Simulation summary

formula & space group & case & functional & ΔE$_f$ [eV atom⁻¹] \\
\hline
KGaSe$_2$ & Cmc2$_1$ & non-spin-polarized & r2SCAN & -1.02 \\
AuGaTiS4 & P21/c & - & r²SCAN+rVV10 & -0.93 \\